amorphous sp²-bonded BN, reaction B-N + HF → B-F + H-N of one molecule with one B-N bond, at one 1.51 Å bond picked for a low product, with the attacked B bonded to 3 N, and the leaving N to 3 B at angles of 105° and 135° to the bond / r2SCAN+rVV10 (remark: this method missed its lab check on reaction energies; the glass is a bond-switching model; the molecule splits at another bond first) / reaction energy (from the free gas and the empty glass, negative if favourable): -3.80 eV
*SiI2N(CH3)2 → *N(CH3)2 + *SiI2 on the Si-terminated (112) facet of tetragonal-phase MoSi2 / rev-vdW-DF2 (remark: not checked against measurements; a pose with a barely broken bond is lower) / reaction energy (each species adsorbed separately): 0.08 eV